Relaxed structures from a DFT study of a Si vacancy near the interface of SiO2 on 4H-SiC(1-100)

They can include metastable forms and reference structures, such as a clean host or a free molecule. Learned potentials proposed many of the starting structures, and made any amorphous part.

A periodic cell (C160H8O138Si223, net moment 2 μB), relaxed in HSE06:
529
Lattice="12.3112 10.0772 0 -12.3112 10.0772 0 -0.1149 0.7693 25.09" pbc="T T T"
Si -4.674 5.169 0.207
Si 4.538 5.277 0.184
C -4.53 7.074 0.226
C 7.777 7.073 0.206
C -7.686 7.191 0.175
C 4.62 7.192 0.164
H -9.253 10.027 0.196
H 3.037 10.028 0.194
Si -4.677 15.244 0.191
Si 4.539 15.355 0.19
Si 1.49 5.293 0.334
C 1.502 7.182 0.258
Si 1.491 15.37 0.331
C 1.506 17.26 0.255
Si -1.55 5.146 0.377
C -1.555 7.037 0.39
Si -1.553 15.22 0.365
C -1.557 17.113 0.373
Si 3.04 2.783 1.134
Si -9.238 7.76 1.148
Si -6.128 7.769 1.081
Si 3.07 7.76 1.143
Si 6.18 7.769 1.062
Si 3.038 12.862 1.133
C -3.15 14.616 1.14
C -6.224 14.651 1.06
C 6.087 14.654 1.069
Si -0.002 2.649 1.177
Si -3.111 2.698 1.245
C -3.146 4.544 1.152
C 0.002 4.535 1.195
C 3.047 4.676 1.197
Si -3.079 7.756 1.23
Si -0.017 7.758 1.207
Si 9.228 7.756 1.207
C -9.25 9.628 1.219
C -0.062 9.637 1.228
C 3.055 9.629 1.216
C -6.122 9.652 1.197
C -3.096 9.651 1.227
C 6.185 9.654 1.17
C 9.21 9.653 1.193
Si -0.005 12.725 1.182
Si -6.199 12.766 1.159
Si 6.111 12.769 1.152
C -0.001 14.611 1.188
C 3.046 14.754 1.199
Si -0.019 17.836 1.193
C -0.06 19.715 1.21
Si -3.112 12.771 1.252
C 1.544 2.085 2.044
Si -7.701 10.277 2.045
Si 4.609 10.279 2.028
C -7.747 12.176 2.017
C 1.542 12.163 2.047
C 4.563 12.178 2.011
C -1.554 2.081 2.088
Si -10.796 10.269 2.057
Si -4.625 10.265 2.128
Si -1.564 10.263 2.142
Si 1.513 10.27 2.067
Si 7.683 10.267 2.097
Si 10.739 10.263 2.109
C -4.663 12.161 2.09
C -1.554 12.156 2.097
C 7.648 12.164 2.079
Si -6.188 5.218 2.891
Si -3.116 5.214 2.936
Si 6.123 5.213 2.881
C -6.144 7.117 2.878
C 3.067 7.136 2.93
C 6.164 7.113 2.858
Si -3.12 15.286 2.924
C 3.068 17.214 2.934
Si -0.015 5.2 2.965
Si 3.058 5.248 2.959
C -3.083 7.11 2.979
C -0.011 7.1 2.964
Si -0.019 15.276 2.959
Si 3.056 15.327 2.961
C -3.089 17.182 2.955
C -0.014 17.177 2.951
Si -1.556 2.705 3.847
Si 1.526 2.703 3.826
C -4.654 4.597 3.817
C -1.57 4.594 3.834
C 4.598 4.595 3.81
Si -4.628 7.736 3.838
Si 1.528 7.745 3.839
Si 4.621 7.749 3.784
Si 7.679 7.733 3.813
Si -7.693 7.75 3.8
C -10.798 9.632 3.834
C -7.699 9.637 3.824
C 1.517 9.633 3.846
C 4.615 9.639 3.803
C 7.688 9.622 3.847
Si -7.729 12.781 3.807
Si -4.646 12.78 3.846
Si 1.525 12.783 3.828
Si 4.583 12.786 3.802
Si 7.665 12.785 3.837
C -4.656 14.668 3.809
C -1.574 14.666 3.826
C 4.596 14.677 3.816
Si -1.552 17.808 3.843
Si 1.524 17.821 3.834
C 1.524 4.593 3.853
Si -1.541 7.733 3.867
C -4.614 9.624 3.887
C -1.539 9.622 3.91
C 10.75 9.62 3.862
Si -1.557 12.778 3.854
C 1.52 14.672 3.851
Si -0.019 0.182 4.731
C -0.018 2.08 4.718
Si -9.251 10.254 4.71
Si -6.17 10.261 4.728
Si 3.07 10.259 4.696
Si 6.145 10.263 4.698
Si 9.218 10.259 4.738
C -9.256 12.149 4.705
C -6.188 12.153 4.7
C -3.098 12.156 4.735
C -0.016 12.158 4.726
C 3.057 12.154 4.702
C 6.125 12.157 4.689
C 9.212 12.159 4.724
Si -3.075 10.261 4.782
Si 0.012 10.265 4.785
Si -4.64 5.231 5.6
Si -1.561 5.233 5.612
Si 1.515 5.222 5.625
Si 4.598 5.219 5.584
C -7.703 7.122 5.586
C -4.623 7.124 5.615
C -1.541 7.126 5.639
C 1.525 7.117 5.62
C 4.615 7.115 5.566
C 7.681 7.112 5.587
Si -4.645 15.299 5.589
Si -1.571 15.302 5.602
Si 1.508 15.302 5.623
Si 4.595 15.305 5.592
C -1.558 17.19 5.613
C 1.517 17.194 5.615
Si -3.094 2.712 6.496
Si -0.029 2.706 6.49
C -3.096 4.606 6.495
C -0.034 4.598 6.508
C 3.06 4.58 6.49
Si -6.167 7.744 6.487
Si -0.002 7.75 6.535
Si 3.08 7.73 6.473
Si 6.149 7.739 6.464
Si -3.079 7.756 6.519
C -9.257 9.622 6.489
C -6.163 9.63 6.498
C 3.091 9.616 6.46
C 6.161 9.626 6.46
C 9.226 9.629 6.504
Si -9.264 12.771 6.472
Si -6.182 12.775 6.465
Si -3.096 12.781 6.504
Si -0.031 12.79 6.489
Si 3.051 12.787 6.468
Si 6.132 12.782 6.454
C -6.185 14.661 6.464
C -3.103 14.669 6.487
C -0.043 14.676 6.501
C 3.055 14.672 6.498
C 6.127 14.669 6.468
Si -3.096 17.816 6.492
Si -0.028 17.814 6.508
Si 3.062 17.809 6.493
C -0.024 19.702 6.503
C -3.047 9.642 6.568
C 0.046 9.637 6.605
Si 4.624 10.25 7.317
C -7.72 12.146 7.329
C 4.595 12.147 7.31
C 1.502 12.171 7.344
C 7.67 12.158 7.346
C -1.556 2.088 7.398
C 1.5 2.071 7.359
Si -10.801 10.255 7.38
Si -7.715 10.252 7.362
Si -4.622 10.264 7.392
Si 1.641 10.295 7.447
Si 7.684 10.263 7.361
Si 10.757 10.264 7.398
C -4.643 12.155 7.361
C -1.552 12.178 7.409
Si -1.493 10.292 7.485
C 3.093 7.078 8.244
C 6.155 7.106 8.229
Si -6.19 15.294 8.228
Si 6.117 15.298 8.235
Si -3.093 5.247 8.275
Si -0.048 5.228 8.292
Si 3.06 5.196 8.274
C -6.166 7.113 8.254
C -0.021 7.134 8.311
C -3.074 7.156 8.296
Si -3.106 15.296 8.266
Si -0.064 15.29 8.287
Si 3.032 15.271 8.291
C -3.099 17.19 8.267
C -0.044 17.185 8.292
C 3.05 17.174 8.279
Si 1.48 2.688 9.126
C -4.656 4.601 9.092
C 1.488 4.577 9.146
Si -7.697 7.72 9.147
Si 4.632 7.718 9.114
Si 7.674 7.744 9.142
C -7.72 9.606 9.126
C 4.592 9.596 9.061
C 7.673 9.63 9.129
Si 1.435 12.699 9.134
Si -7.725 12.771 9.08
Si -4.663 12.784 9.126
Si 4.573 12.767 9.06
Si 7.657 12.786 9.11
C -4.662 14.668 9.095
Si -1.564 2.713 9.185
C -1.584 4.607 9.217
C 4.609 4.579 9.162
Si 1.571 7.698 9.152
Si -4.634 7.752 9.163
Si -1.546 7.802 9.225
C -10.817 9.622 9.158
C -4.628 9.633 9.158
C 10.751 9.634 9.175
Si -1.586 12.768 9.202
C 1.446 14.614 9.162
C -1.591 14.664 9.22
C 4.596 14.658 9.161
Si -1.586 17.821 9.185
Si 1.503 17.811 9.157
C -1.439 9.739 9.328
Si 2.954 10.182 9.771
C -9.267 12.115 9.909
C 3.023 12.097 9.873
C 6.096 12.14 9.932
Si -9.259 10.218 10.01
Si -6.19 10.259 9.998
Si 6.106 10.258 9.958
Si 9.204 10.273 10.036
C -6.214 12.14 9.958
C -3.146 12.161 10.031
C 9.186 12.156 10.01
C -0.023 2.096 10.11
Si -3.105 10.288 10.077
C -0.11 11.969 10.146
Si -0.032 20.343 10.087
C -0.415 10.423 10.304
Si -4.678 5.233 10.84
Si -4.679 15.312 10.837
Si 1.462 5.223 10.912
C -7.661 7.105 10.931
C -4.648 7.131 10.942
C 1.495 7.107 10.92
C 4.652 7.11 10.899
C 7.665 7.133 10.925
Si 1.456 15.294 10.912
C 1.5 17.189 10.93
Si 4.635 5.217 10.964
Si -1.61 5.259 11.018
C -1.628 7.151 10.994
Si -1.613 15.327 11.017
Si 4.63 15.287 10.969
C -1.617 17.223 10.992
C 2.982 9.569 11.611
Si -9.293 12.776 11.601
Si 3.009 12.76 11.566
C 3.02 4.589 11.728
Si 3.083 7.698 11.718
Si -0.061 7.809 11.737
C -0.118 9.724 11.681
C 6.101 9.672 11.72
Si 6.048 12.746 11.681
Si -6.264 12.754 11.706
C 3.013 14.649 11.717
C -3.209 4.562 11.778
Si -6.155 7.802 11.833
Si 6.153 7.802 11.81
C -9.256 9.56 11.793
C -6.197 9.676 11.763
C -3.132 9.697 11.849
C 9.195 9.696 11.824
Si -3.128 12.77 11.797
Si 9.191 12.76 11.781
C -6.121 14.627 11.844
C -3.213 14.645 11.78
C 6.188 14.617 11.838
Si -0.047 17.828 11.808
Si 3.091 17.761 11.771
Si -0.032 2.758 11.925
C -0.065 4.659 11.93
Si -3.162 7.822 11.879
Si -0.051 12.797 11.927
C -0.069 14.7 11.913
Si -3.158 17.897 11.864
C -0.036 19.696 11.885
Si 1.506 10.233 12.54
Si 4.507 10.271 12.514
C 4.487 12.154 12.537
C 1.596 2.057 12.647
Si -7.743 10.28 12.648
Si 7.609 10.332 12.642
C 1.593 12.123 12.62
C -7.818 12.172 12.583
C -4.733 12.202 12.635
C 7.579 12.195 12.611
C -1.596 2.086 12.705
Si -10.759 10.224 12.688
Si -4.695 10.335 12.676
C -1.615 12.171 12.732
Si -1.595 10.307 12.772
Si 10.738 10.291 12.781
O -3.638 4.933 13.131
O -3.636 15.028 13.131
O 3.282 6.948 13.18
O 3.258 16.978 13.219
O -0.076 7.174 13.255
O -0.089 17.153 13.302
Si 2.977 5.362 13.42
O 6.364 7.508 13.439
Si 2.966 15.387 13.423
O -5.947 7.505 13.461
O -3.363 7.566 13.508
Si -5.176 14.53 13.505
Si 7.13 14.513 13.5
O -3.364 17.653 13.495
Si 0.07 5.576 13.592
Si 0.062 15.557 13.604
H -1.667 2.472 13.73
H -1.688 12.555 13.757
O 2.099 2.546 13.922
H 4.443 9.76 13.9
O 2.11 12.548 13.91
O -5.02 12.92 13.869
O 7.285 12.901 13.851
O 1.637 9.628 14.051
H -7.701 9.835 14.055
Si 3.747 12.826 14.081
Si -8.573 12.876 14.108
O 1.551 5.306 14.162
O -10.593 9.727 14.221
O -4.73 9.729 14.19
O 7.565 9.733 14.158
O 1.545 15.289 14.17
O 3.976 4.423 14.303
Si -4.677 8.103 14.333
Si 7.63 8.109 14.316
O -1.485 9.819 14.334
O 3.981 14.451 14.284
O 10.799 9.831 14.354
O -5.704 5.111 14.834
O -0.92 5.181 14.807
O -0.935 15.149 14.804
O -5.688 15.208 14.839
O 4.207 12.161 15.45
Si 1.744 9.003 15.544
O -8.14 12.182 15.473
O 2.774 7.746 15.686
O 2.777 17.828 15.746
Si 1.751 19.091 15.666
O -4.673 7.833 15.926
O 7.643 7.848 15.912
O 0.234 8.541 15.923
Si -1.133 9.418 15.869
Si -1.138 19.514 15.884
O 0.223 18.628 15.961
O -1.269 3.137 16.419
Si -0.963 4.727 16.36
O -7.245 6.416 16.445
O 5.054 6.416 16.424
Si -0.986 14.756 16.371
Si 6.096 15.243 16.361
Si -6.218 15.251 16.36
O -1.308 13.174 16.465
O -2.362 8.682 16.585
O 2.298 10.138 16.578
O -2.365 18.784 16.606
Si -8.329 7.536 16.823
Si 3.961 7.531 16.784
O -10.03 10.106 16.751
O -0.813 10.7 16.777
O 11.502 10.734 16.768
Si -8.118 12.929 16.907
Si 4.188 12.92 16.88
O -6.828 13.872 16.94
O 5.47 13.872 16.946
O 4.6 9.027 17.033
O 2.958 3.873 17.103
O 0.46 4.959 17.136
O -2.179 5.462 17.107
O -7.688 9.034 17.072
O 2.938 13.928 17.07
O 0.438 14.999 17.14
O -2.195 15.533 17.087
O -4.884 5.27 17.219
Si -3.81 8.363 17.231
Si 8.494 8.371 17.228
O -4.903 15.37 17.238
Si -0.616 2.07 17.445
Si -0.623 12.107 17.467
Si 3.554 10.159 17.618
O 0.931 2.451 17.704
Si -8.714 10.158 17.706
O 0.927 12.495 17.705
Si 1.534 3.949 17.838
Si 1.526 13.995 17.831
O 4.156 11.643 17.878
O -8.124 11.656 17.911
Si -3.526 5.54 17.998
O -4.526 9.649 17.965
O 7.768 9.651 17.964
Si -3.53 15.622 17.995
O 3.243 7.11 18.179
O 3.266 17.198 18.219
O -3.653 7.147 18.325
O -3.648 17.231 18.32
O -1.284 2.172 18.906
O -1.274 12.208 18.932
O -3.463 4.378 19.144
O 3.104 9.604 19.075
O -3.456 14.455 19.135
O -9.097 9.612 19.183
O 1.81 4.35 19.376
O 1.811 14.4 19.367
Si 3.305 8.048 19.501
Si -4.301 10.216 19.504
Si 8.004 10.216 19.501
Si -8.967 8.035 19.556
O 9.573 9.8 19.637
O -2.735 9.8 19.651
O -4.433 11.876 19.783
O 7.874 11.876 19.785
O 4.786 7.85 20.113
O -7.498 7.78 20.163
Si -3.771 13.346 20.307
Si 8.539 13.343 20.313
O 2.074 7.648 20.439
O -0.62 8.19 20.373
O -0.615 18.264 20.371
Si -1.04 2.19 20.508
O -5.311 9.328 20.469
O 6.998 9.33 20.469
Si -1.041 12.26 20.533
O 2.083 17.727 20.459
Si -1.648 9.397 20.772
Si -1.645 19.477 20.753
Si 1.205 4.36 20.873
Si 1.21 14.43 20.868
O 0.186 3.113 20.999
Si 6.078 8.089 21.05
O 11.524 10.752 21.027
O 0.186 13.187 21.011
O 0.413 15.839 21.046
O -2.415 2.817 21.075
O 0.405 5.765 21.058
Si 0.618 7.373 21.071
Si -6.204 8.081 21.077
O -0.798 10.749 21.07
O -2.417 12.904 21.08
Si 0.621 17.447 21.073
O 6.89 6.689 21.232
O -5.377 6.693 21.26
O -4.546 14.282 21.424
O 7.778 14.275 21.442
O 2.425 4.155 21.955
O -2.631 8.984 21.977
O 9.686 9.001 21.966
O 2.431 14.235 21.952
Si -4.512 5.66 22.178
Si -4.538 15.748 22.153
O -3.101 16.532 22.334
O -3.073 6.436 22.369
O -6.817 8.363 22.539
O 5.464 8.353 22.514
O 0.646 7.909 22.582
O 0.646 17.98 22.586
Si -2.93 7.894 23.096
O -9.36 8.981 23.148
O 2.939 8.993 23.149
Si -2.942 17.982 23.075
Si 2.741 4.512 23.504
Si 2.744 14.591 23.502
Si -7.823 8.936 23.639
Si 4.479 8.938 23.626
O -4.991 5.479 23.731
Si 1.412 8.798 23.668
O -11.536 10.304 23.705
O 0.767 10.304 23.718
O -5 15.562 23.712
Si 1.42 18.873 23.664
O 4.091 5.421 23.766
O -7.325 10.495 23.779
O 4.988 10.495 23.754
O 4.094 15.499 23.771
O 1.46 5.423 23.926
O -4.297 8.24 23.944
O 8 8.248 23.924
O -1.81 10.938 23.935
O -4.646 10.967 23.907
O 7.665 10.987 23.879
O 10.509 10.952 23.914
O 1.462 15.502 23.923
H -1.621 15.576 24.043
H -1.616 5.502 24.056
O -1.654 8.112 24.076
O -1.666 18.185 24.058
Si -0.315 1.039 24.586
O 2.864 3.267 24.578
Si -0.323 11.112 24.602
Si -6.12 11.191 24.594
Si 6.19 11.197 24.571
Si -3.226 11.279 24.648
Si 9.086 11.29 24.622
O 2.861 13.346 24.577
O -0.08 2.655 24.789
O -0.088 12.728 24.796
O -6.332 12.798 24.773
O 5.973 12.804 24.765
O -3.217 12.899 24.845
O 9.098 12.909 24.835
